{"formula": "La3Au3Bi2SbH3", "sg": "R3", "xc": "r2SCAN", "ΔEf [eV per atom]": -0.76}
{"formula": "Y4AgAl3", "sg": "I4/mmm", "xc": "PBEsol", "ΔEf [eV per atom]": -0.41}
{"formula": "KNa2As", "sg": "Pmmn", "xc": "MS2", "remark": "doubtful: it includes the strain energy of another functional's geometry", "ΔEf [eV per atom]": -0.40}
{"formula": "SrPdGa3", "sg": "I4mm", "xc": "r2SCAN", "ΔEf [eV per atom]": -0.63}
{"formula": "TaTiSn2C4", "sg": "P3m1", "xc": "PET-OMat-S (machine-learned potential)", "ΔEf [eV per atom]": 0.41}
{"formula": "hafnium silicate", "sg": "I41/amd", "xc": "WC", "remark": "doubtful: it includes the strain energy of another functional's geometry", "ΔEf [eV per atom]": -3.21, "measured": "formation enthalpy = -2050.6 kJ/mol (hafnon (zircon structure), 298 K, drop solution calorimetry)"}
{"formula": "ScBiAs2Se4Te2", "sg": "Cm", "xc": "LDA", "remark": "doubtful: it includes the strain energy of another functional's geometry", "ΔEf [eV per atom]": -0.47}
{"formula": "KLaTl2I6", "sg": "R3", "xc": "PBEsol+D3(BJ)", "remark": "doubtful: it includes the strain energy of another functional's geometry", "ΔEf [eV per atom]": -1.38}
{"formula": "ordered FrRbAg2Te1.5Se0.5", "sg": "Cm", "xc": "PBEsol", "ΔEf [eV per atom]": -0.60}
{"formula": "ordered Ba0.5Ca0.5PAs", "sg": "P-1", "xc": "HSE06", "remark": "doubtful: it includes the strain energy of another functional's geometry", "ΔEf [eV per atom]": -0.74}
{"formula": "In2YSi2", "sg": "I4/mmm", "xc": "vdW-DF2", "remark": "doubtful: it includes the strain energy of another functional's geometry", "ΔEf [eV per atom]": 0.22}
{"formula": "Ge6SiC", "sg": "P3m1", "xc": "PBEsol", "ΔEf [eV per atom]": 0.33}
{"formula": "HfAg2Au", "sg": "I4/mmm", "xc": "optB88-vdW", "remark": "doubtful: it includes the strain energy of another functional's geometry", "ΔEf [eV per atom]": -0.13}
{"formula": "HfCo3B", "sg": "Pm-3m", "xc": "LDA", "ΔEf [eV per atom]": -0.56}
{"formula": "PbGeO4", "sg": "I41md", "xc": "r2SCAN", "ΔEf [eV per atom]": -1.29}
{"formula": "BSeF", "sg": "P3m1", "xc": "rev-vdW-DF2", "ΔEf [eV per atom]": -1.30}
{"formula": "TiGeSi", "sg": "Cmmm", "xc": "r²SCAN+SOC", "ΔEf [eV per atom]": -0.24}
{"formula": "NbZn2Si", "sg": "P4/mmm", "xc": "MS2", "remark": "doubtful: it includes the strain energy of another functional's geometry", "ΔEf [eV per atom]": -0.13}
{"formula": "CoNiAu2Sn8", "sg": "I4/mmm", "xc": "PBEsol", "ΔEf [eV per atom]": -0.15}
{"formula": "RbNiSe2", "sg": "I-4m2", "xc": "AM05", "ΔEf [eV per atom]": -0.48}
{"formula": "Zr3Ru2NbN6", "sg": "P3m1", "xc": "vdW-DF3-opt1", "remark": "doubtful: it includes the strain energy of another functional's geometry", "ΔEf [eV per atom]": -1.16}
{"formula": "Ca2PtO4", "sg": "Pbam", "xc": "vdW-DF-cx", "ΔEf [eV per atom]": -2.36}
{"formula": "Lu3Se2SF3", "sg": "R32", "xc": "PBEsol", "ΔEf [eV per atom]": -2.79}
{"formula": "Rb5AgO2Te", "sg": "P4/mmm", "xc": "WC", "remark": "doubtful: it includes the strain energy of another functional's geometry", "ΔEf [eV per atom]": -0.98}